formula & space group & case & functional & remark & work function [eV] \\
\hline
Mg3Ir2RhGa3 & P-62m, No. 189 & (10-10) facet, film 12.6 angstroms in thickness & DFT (LDA) & - & 4.10 \\
Ag3In & P6_3/mmc, No. 194 & (10-10) facet, film 10.2 angstroms in thickness & DFT (LDA) & - & 4.62 \\
Sc2Au4ZnGa & R-3m, No. 166 & (10-10) facet, film 4.0 angstroms in thickness & DFT (PBEsol) & - & 4.03 \\
CoAg2Cu & R3m, No. 160 & (11-20) facet, film 5.4 angstroms in thickness & DFT (r2SCAN) & - & 4.20 \\
Lu2CAt2 & P-3m1, No. 164 & two-dimensional structure, 2 monolayers & r2SCAN+SOC & doubtful & 3.85 \\
Mn5FeCo6 & Cmmm, No. 65 & (010) facet, film 11.9 angstroms in thickness & DFT (PBEsol) & - & 4.81 \\
Pd2Ni6N & Fm-3m, No. 225 & (111) facet, film 4.2 angstroms in thickness & r2SCAN+rVV10 & - & 5.24 \\
PtAl4Si & R-3m, No. 166 & (10-10) facet, film 7.3 angstroms in thickness & hybrid DFT (HSE06) & - & 4.35 \\
V4SiSb2 & I4/mcm, No. 140 & (101) facet, film 10.5 angstroms in thickness & hybrid DFT (HSE06) & - & 4.27 \\
Mg4Pt2PdAu & R-3m & (10-10) surface, 3.9 Å film & r2SCAN+SOC & - & 3.84 \\
HfTiN & C2/m, No. 12 & (001) facet, film 9.7 angstroms in thickness & hybrid DFT (HSE06) & - & 3.85 \\
HfZrN2 & Pmmn, No. 59 & (100) facet, film 14.1 angstroms in thickness & DFT (LDA) & - & 4.01 \\